DFT results

SrTaO₃ (I4/mcm)
functional: DFT-r2SCAN
magnetic moment per atom: 0.0 μ_B/atom